DFT results

Y2IrAs (space group Amm2) by r2SCAN -> ħω_p 2.27 eV, Fermi velocity vF (rms) 4.12 ×10⁵ m/s, ρλ 44.3 ×10⁻¹⁶ Ω m², smallest intraband plasma frequency 0.92 eV, largest principal value of ωp 2.97 eV, electrical resistivity times electron mean free path (ρ·λ) for transport along the best axis 31.9 ×10⁻¹⁶ Ω m²
Ba2Ag2In3 (space group C2/m) by r2SCAN -> ħω_p 3.80 eV, Fermi velocity vF (rms) 5.72 ×10⁵ m/s, ρλ 21.5 ×10⁻¹⁶ Ω m², smallest intraband plasma frequency 3.05 eV, largest principal value of ωp 4.19 eV, electrical resistivity times electron mean free path (ρ·λ) for transport along the best axis 18.1 ×10⁻¹⁶ Ω m²
Ba2Ag3Al4Ge (space group P-4m2) by r2SCAN -> ħω_p 3.95 eV, Fermi velocity vF (rms) 4.81 ×10⁵ m/s, ρλ 16.3 ×10⁻¹⁶ Ω m², smallest intraband plasma frequency 2.41 eV, largest principal value of ωp 4.53 eV, electrical resistivity times electron mean free path (ρ·λ) for transport along the best axis 12.7 ×10⁻¹⁶ Ω m²
ZrAgInGa (space group Pmmm) by r2SCAN -> ħω_p 4.77 eV, Fermi velocity vF (rms) 7.25 ×10⁵ m/s, ρλ 16.8 ×10⁻¹⁶ Ω m², smallest intraband plasma frequency 3.91 eV, largest principal value of ωp 5.34 eV, electrical resistivity times electron mean free path (ρ·λ) for transport along the best axis 13.0 ×10⁻¹⁶ Ω m²
Ho6Zn23 (space group Fm-3m) by r2SCAN -> ħω_p 3.35 eV, Fermi velocity vF (rms) 4.88 ×10⁵ m/s, ρλ 22.9 ×10⁻¹⁶ Ω m²
Sr2Pd3Ge (space group R-3m) by r2SCAN -> ħω_p 4.27 eV, Fermi velocity vF (rms) 5.91 ×10⁵ m/s, ρλ 17.4 ×10⁻¹⁶ Ω m², smallest intraband plasma frequency 3.61 eV, largest principal value of ωp 5.36 eV, electrical resistivity times electron mean free path (ρ·λ) for transport along the best axis 11.7 ×10⁻¹⁶ Ω m²
Y2Ir5B2 (space group R-3m) by r2SCAN -> ħω_p 2.09 eV, Fermi velocity vF (rms) 2.70 ×10⁵ m/s, ρλ 33.7 ×10⁻¹⁶ Ω m², smallest intraband plasma frequency 1.88 eV, largest principal value of ωp 2.46 eV, electrical resistivity times electron mean free path (ρ·λ) for transport along the best axis 24.4 ×10⁻¹⁶ Ω m²
Sr2Ag3 (space group Cmcm) by r2SCAN -> ħω_p 4.06 eV, Fermi velocity vF (rms) 6.39 ×10⁵ m/s, ρλ 20.2 ×10⁻¹⁶ Ω m², smallest intraband plasma frequency 3.59 eV, largest principal value of ωp 4.48 eV, electrical resistivity times electron mean free path (ρ·λ) for transport along the best axis 16.5 ×10⁻¹⁶ Ω m²